According to binary-encounter-Bethe (BEB) theory on G0W0 levels//ωB97X-D3(BJ), gaseous Mn(iPr-amd) (name: (N,N'-diisopropylacetamidinato)manganese) (remark: not checked against measurements) has an electron-impact total ionization cross section (TICS) at 50 eV of 29.5 Å², an electron-impact total ionization cross section (TICS) at 70 eV of 31.1 Å², an electron-impact total ionization cross section (TICS) at 100 eV of 30.4 Å², an electron-impact total ionization cross section (TICS) at 200 eV of 24.4 Å², an electron-impact total ionization cross section (TICS) at 500 eV of 14.5 Å² and an electron-impact total ionization cross section (TICS) at 1000 eV of 8.87 Å². According to r2SCAN + Landauer transport, Co substituting for Si at the (011) twin boundary in MnP-type NiSi (1.51 solute atoms per nm²) (remark: this method missed its lab check on pure metals' clean boundaries; the solute hardly binds there; the solute's site lies off the boundary plane; what a magnetic solute adds depends strongly on the functional; may not be converged) has an added area-specific resistance vs. the undoped boundary of 0.63 fΩ m², an areal resistance of 2.47 fΩ m², a mean electron reflectivity of 58.1 % and a Landauer G/A of 0.2356 ×10¹⁵ S/m². According to HSE06, germanium-site molybdenum (Mo_Ge) in tetragonal GeO2 (charge 0, spin 1, about D2h symmetry) has a spin population summed over all Ge atoms of 0.07 electrons, a spin population summed over all Mo atoms of 1.57 electrons and a spin population summed over all O atoms of 0.36 electrons. According to PBEsol, the band of the N-H stretch of weakly hydrogen-bonded NH bonded to Al and Hf (one mode per cell) at the reacting site before the step N-H* + N-Hf(NH2)3* → (N)2Hf(NH2)2* + NH3 (earlier: HfCl4 binds at N-H and loses Cl as HCl, then NH3 replaces the grafted group's Cl with NH2, releasing HCl (three times)) on (10-10) face of AlN whose topmost Al atoms each carry one NH2 and whose topmost N atoms each carry one H (0.9 nm² cell) (remark: another conformer than in r2SCAN+rVV10) has an average length of the stretching bonds of 1.035 Å. At the HSE06-D3(BJ)//r2SCAN+rVV10 with a CCSD(T) cluster correction level, the etch step (*Si)2(*SiH)Si• + Br2(g) → (*Si)2(*SiH)SiBr + Br(g) (the dangling bond taking Br from Br2) on Si(100)-(2×1), with one H on each dimer atom (1.18 nm² cell) (remark: this method missed its lab check on barriers; its electronic state is in doubt; no saddle was found; semilocal DFT tends to lower or remove radicals' barriers) shows an overall Ea (max. rise from any state to a later one, incl. desorption) of 0.32 eV. According to r2SCAN+rVV10 on rescaled r2SCAN geometries, an oxygen interstitial (O_i) in VC [#225] (most stable site, O takes a site of C and pushes that atom out, O next to 6 V and 1 C, host C displaced off the lattice sites, O taken from H2O with release of H2) (remark: not checked against measurements; run without spin, though r2SCAN would give the crystal moments) has a heat of solution without zero-point correction of 2.67 eV and a ZPE-corrected solution energy (ZPE from r2SCAN) of 2.43 eV. At the HSE06 level, titanium-site technetium (Tc_Ti) in rutile (TiO2) (charge -1, spin 1, about D2h symmetry, nucleus: Ti with 6 O at 1.93 to 1.99 Å, 3.58 Å from the atom with the most spin, mean of 4 alike) shows an integrated spin magnetization in the atom's Voronoi volume of 0.020 electrons, a site-projected net spin of s character (PAW sphere) of 0.001 electrons, a p contribution to the site's PAW-sphere spin magnetisation of 0.001 electrons and a d contribution to the site's PAW-sphere spin magnetisation of 0.019 electrons. According to LAK on r2SCAN geometries, GaAlAs2 (P-4m2) with Cd on 12.5% of the Ga sites (1.4×10²¹ cm⁻³) (ordered alloy, periodic array of neutral dopants, at the undoped r2SCAN lattice, no spin-orbit coupling) (remark: the same calculation in HSE06 missed its lab check) has an energy upshift ΔE of the fundamental absorption edge of 0.309 eV. According to HSE06, V_Ga near the HfO2/GaN(0001) interface (4.2 Å into the GaN from interface 2, the N face, (000-1), of GaN against HfO2, at a site bonded to 4 N) (remark: one site in one model) has a net spin moment of the cell at charge -1 of 2 Bohr magnetons, a minimum N–N distance across the vacancy (q = -1) of 3.38 Å and a highest Hirshfeld atomic spin density, on N, q = -1 of 0.76 Bohr magnetons. At the HSE06 on r2SCAN geometries level, an O atom (bonded to 1 In and 3 Zn at 2.00 to 2.20 Å) in non-crystalline In-Zn oxide of metal composition In:Zn = 1:1 (defect-free, quenched sample 5) (remark: such values missed their lab check; a learned potential made the glass) shows a NQCC C_Q for ¹⁷O of -3.27 MHz. At the rev-vdW-DF2//r2SCAN+rVV10 level, the reaction O-H* + O-GeH3* → (O)2GeH2* + H2 (later ligand exchange; following O-H* + Ge2H6 → O-GeH3* + GeH4; the grafted Ge is bonded to one O of the surface; GeH3 = germyl) on OH-terminated amorphous SiO2 (4.1 OH/nm²) (1.45 nm² cell) (remark: not checked against measurements; one patch of a glass that a learned potential made) shows a reaction energy to separated products at the most favorable site found of 0.11 eV. At the rev-vdW-DF2 level, Mo(N(CH3)2)4 adsorbed on Mo(321) precovered with 10.8 O per nm² (1.67 nm² cell) (remark: the layer rearranges into a higher form than its reference, and a lower one may exist) shows a net Bader charge of the adsorbate of 0.00 e, a change in surface work function after adsorption of -1.35 eV and an ω_max of the adsorbate (harmonic) of 3081 cm^-1. According to PBEsol ΔSCF on r2SCAN geometries, Y on Al's site next to a vacancy of O in alpha-Al2O3 [R-3c] (charge +2, atom: Al with 5 O at 1.76 to 1.93 Å, 2.2 Å from the defect) (remark: such values missed their lab check, which had only other elements) has an Al 2p core-level binding energy shift from the defect-free crystal of 0.84 eV. At the rev-vdW-DF2 level, an ordered monolayer of the phosphonic acid C10H6F17O3P (R-PO(OH)2 → RPO3H* + ½ H2, R = 1H,1H,2H,2H-perfluorodecyl) on clean aluminum (111) surface (2.9 molecules per nm², 1 per cell) (remark: this kind of calculation missed its lab check; such changes were mostly too negative; a thicker slab binds a little more weakly) shows a work-function modification Δϕ due to the coating of -0.09 eV. At the r2SCAN level, interstitial H near the Al2O3–InP(001) interface (In-terminated InP) (0.7 Å into the amorphous Al2O3 from interface 2, the lower cation-terminated (001) face of InP against Al2O3, bonded to 1 O at charge +1, bonded to 1 In at charge -1) (remark: one site in one model; includes a wider rearrangement of the stack; the H stays a proton, with its electrons on the stack's own atoms; its depth differs with its charge; the same calculation in HSE06 missed its lab check) shows an effective correlation energy U for defect charge q = 0 of -1.47 eV. At the PBEsol on r2SCAN geometries level, zinc interstitial in amorphous Ru46W28N26 (relaxed from the largest voids, mean over sites) (remark: the same calculation in r2SCAN missed its lab check; a learned potential made the glass; the glass settled further at some sites; single hops understate the barrier to diffusion) shows a smallest single-jump activation barrier of 1.42 eV. At the DD-PBE0 on HSE06 geometries level, a pair made of phosphorus-site tellurium and gallium-site silicon (Te_P–Si_Ga) in GaP (charge +1, spin 1/2, about C3v symmetry, nucleus: Ga with 4 P at 2.35 to 2.39 Å, 3.93 Å from the atom with the most spin, mean of 6 alike) (remark: this charge is never the stable one; the isotropic part lacks core polarization) shows an A_iso(⁶⁹Ga) of 53.5 MHz and an axial hyperfine coupling constant b of ⁶⁹Ga (with A∥ = a + 2b) of 4.04 MHz. According to r2SCAN, a Zn atom (bonded to 4 O; 2.28 Å from the defect) at interstitial H (charge -1; as a hydroxyl; nearest metals Zn at 2.3 Å, Zn at 2.4 Å, Ga at 2.5 Å, Ga at 2.6 Å and Zn at 2.7 Å) in amorphous oxide with a metal composition of In:Ga:Zn = 2:3:1 (remark: not checked against measurements; a learned potential made the glass; metals trap two of the electrons, and in HSE06 such forms are almost never as stable as charge +1; without the cell's charged background, about 0.2 eV higher per unit of positive charge; with the core hole its sign may differ) has a ΔEB(Zn 1s, initial state) with respect to the pristine-film Zn average of -0.07 eV and a Zn 1s BE shift (initial state only, same atom, defective minus pristine) of 0.07 eV. At the harmonic transition-state theory on r2SCAN+rVV10//rev-vdW-DF2 level, the reaction Ti(N(CH3)2)3(Cp)* → Ti(N(CH3)2)2(Cp)* + N(CH3)2* on Si-terminated C54-TiSi2(111) precovered with 7.7 CH3 per nm² (1.82 nm² cell) (remark: the same calculation in rev-vdW-DF2 missed its lab check on clean surfaces' barriers; the surface itself rearranges; an adsorbed state may be short-lived; the barrier may be too high, as the path starts above the reactants' lowest state; the layer rearranges into a higher form than its reference, and a lower one may exist; may be too fast, as any rise to the separated fragments isn't counted) shows a log10(kf/s⁻¹) at 200 °C of -10.6, a log10(kf/s⁻¹) at 300 °C of -6.7 and a log10(kf/s⁻¹) at 400 °C of -4.0. According to r2SCAN+rVV10, the band of the torsion of OH bonded to Hf (one mode per cell) at the reacting site before the step O-H* + ZrCl4 → O-ZrCl3* + HCl on OH-covered monoclinic HfO2(-111) (2.3 terminal OH nm⁻², 2.3 bridging OH nm⁻²) (1.3 nm² cell) (remark: such values missed their lab check in r2SCAN+rVV10) has a ν̃_harm of 534 cm^-1 and a harmonic wavenumber with deuterium substituted for hydrogen of 403 cm^-1. According to r2SCAN, an O atom (bonded to 4 Zn at 1.91 to 2.03 Å) in amorphous Ga-Zn oxide (Ga:Zn = 1:1) (defect-free, quenched sample 4) (remark: such values missed their lab check; a learned potential made the glass; the sign means little, as η is near 1) has a NQCC C_Q for ¹⁷O of -2.44 MHz and an asymmetry ηQ of the quadrupole coupling tensor of 0.97. At the HSE06-D3(BJ)//r2SCAN+rVV10 level, the reaction SiHCl2* → SiHCl* + Cl* (decomposition of an adsorbed fragment; the group's Cl moves to a surface Ge atom that is three or more bonds from its site, and its Si atom bonds to a surface Ge atom that is two bonds from its site) at the two atoms of one dimer (Ge-SiHCl2 and Ge-H) on Ge-terminated Si(001)-(2×1), clean apart from the reaction site, with Ge as the top atomic layer (2.36 nm² cell) (remark: r2SCAN+rVV10 missed its lab check on barriers; the reference surface relaxed to a lower form) shows a reverse barrier of 0.40 eV. At the B3LYP-D4/C-PCM level, the aqueous cleavage of the Si-O bond of Si(C6H5)(OH)2-OSiH3 (a cluster model of a low-k film or a silane's monolayer) by F⁻ (3 further explicit waters, etchant at 1 mol/L, associative path) (remark: this method missed its lab check) shows a Gibbs energy change at 25 °C on going from the structure at the foot of the ωB97M-V barrier to the one at its top of 72.1 kJ mol⁻¹. According to HSE06, aluminum-site palladium (Pd_Al) in ordered Ga0.5Al0.5Sb [#115] (an ordered alloy) (remark: a further charge may be stable) has a max. stable charge state q of 0.00 e. According to r2SCAN, a vacancy of Si in ZrSiO4 [I41/amd] (net spin 1 μB at charge -1 and 0 μB at charge -2, in a metastable form at charge -1) (remark: one charge is never the lowest (negative U); such barriers missed their lab check, and real ones can be far lower) has a height of the crossing point above the initial-state minimum in the configuration coordinate diagram, electron capture at q = -1 of 0.72 eV, a Marcus activation energy for electron capture by the defect in charge state -1 of 0.45 eV, a classical hole-capture energy barrier from the crossing of the configuration-coordinate curves, initial charge -2 of 0.22 eV and a ΔEb for h⁺ capture (Marcus), initial charge state -2 of 0.05 eV. According to HISS, interstitial hydrogen close to the interface of o-Hf0.5Zr0.5O2(100) with amorphous Al2O3 (0.2 Å into the orthorhombic Hf0.5Zr0.5O2 from interface 2, bonded to 1 O at charge +1, bonded to 1 Al at charge -1) (remark: one site in one model; a metastable level in HSE06; the H stays a proton, with its electrons on the stack's own atoms; the same calculation in HSE06 missed its lab check) has a trap energy above the o-Hf0.5Zr0.5O2 valence band maximum, +1/0 transition of 5.71 eV. At the HSE06 on r2SCAN geometries level, an In atom (with a share of the trapped electrons; neighbours O at 2.09, 2.18, 2.23 and 2.42 Å; nearest metal Ga at 2.58 Å; 3.24 Å from the defect) at an O vacancy holding one H (charge -1; as H on metal; the missing O was bonded to 3 Ga; nearest metals Ga at 1.7 Å, Ga at 1.8 Å, Ga at 2.2 Å, In at 3.2 Å and Ga at 3.4 Å) in non-crystalline In-Ga oxide of metal composition In:Ga = 1:5 (remark: such values missed their lab check, which had only other elements; a learned potential made the glass; metals trap two of the electrons, and in HSE06 such forms are almost never as stable as charge +1) shows a ¹¹⁵In NQCC (C_Q) of -345 MHz and an asymmetry ηQ of the quadrupole coupling tensor of 0.68. According to HSE06, interstitial C near the interface of amorphous Al2O3 on amorphous InGaZn4O7 (1.3 Å into the amorphous Al2O3 from interface 2, bonded to 2 O + 1 Zn at charge +2, bonded to 1 Al + 1 In + 2 O at charge 0) (remark: one site in one model; one charge is only metastable; includes a wider rearrangement of the stack; not converged with the cell's size; its depth differs with its charge; this method missed its lab check; includes rebonding) has a configuration-coordinate difference ΔQ between the +2 and 0 charge states of 25.0 amu^½ Å. At the PBEsol level, the band of the antisymmetric Ga-N stretch of N bonded to three Ga and Si (mixed with the Ga-N stretch of N bonded to two C and Ga; the lower in wavenumber of 2 such; one mode per cell) at the reacting site after the step SiMe3(NMe2) → SiMe3* + NMe2* on bare GaN(10-10) surface (1.0 nm² cell) (remark: not checked against measurements; the product may have lower forms) shows an IR intensity per cell with the field normal to the surface of 1.3 km/mol. At the r2SCAN level, Pca2₁ ZrO2 with Sc on 6.25% and V on 6.25% of the cation sites (stress-free, one quasi-random Zr28Sc2V2O64 cell, uniform polarization reversal with oxygen crossing the cation planes, through Pbcm) (remark: the same calculation in r2SCAN+rVV10 missed its lab check; real films switch at far lower fields) shows an intrinsic switching field from the maximum slope of the energy path, forward of 10.8 MV/cm and an intrinsic coercive field from max. dE/dP along the path, backward switching of 12.6 MV/cm. At the r2SCAN level, a metal with a share of the trapped electrons at an O vacancy (charge 0) in amorphous InGaZnO4 of low density (4.75 g/cm³) (remark: such values missed their lab check, which had only other elements; a learned potential made the glass; some sites aren't minima in HSE06; some sites include a lasting rearrangement of the glass) shows a mean absolute nuclear quadrupole coupling constant C_Q of indium-115 across 34 sites where that atom is indium of 256 MHz, a smallest absolute ¹¹⁵In quadrupole coupling constant C_Q among 34 sites where the atom is In of 112 MHz, an unsigned quadrupolar coupling C_Q of the ¹¹⁵In nucleus, greatest value among 34 sites where the species is In of 445 MHz, a 1σ width of the distribution of indium-115 quadrupolar coupling (C_Q) magnitudes over 34 In sites of 87 MHz, a ¹¹⁵In C_Q magnitude (mean of the 16 sites with 3 O neighbors) of 289 MHz and a ¹¹⁵In C_Q magnitude (mean of the 16 sites with 4 O neighbors) of 223 MHz. At the r2SCAN+rVV10//rev-vdW-DF2 level, the reaction HfH(cyclo[CCHCHCHCH])(Cp)* → HfH(cyclo[CCHCHCHCH])* + (Cp)* on Hf/N-terminated HfN(100) (remark: the same calculation in rev-vdW-DF2 missed its lab check) shows an energy barrier for the surface reaction from the adsorbed initial state of 0.83 eV.